{"compound": "HfTaC2", "space_group": "P-4m2", "method": "DFT-PBEsol", "remark": "without LO-TO splitting", "top optical phonon [cm-1]": 734}
{"compound": "CoZnSiO4", "space_group": "Imma", "method": "rigid-ion Morse (force field)", "lowest optical phonon at the zone centre (negative if imaginary) [cm⁻¹]": -143.8}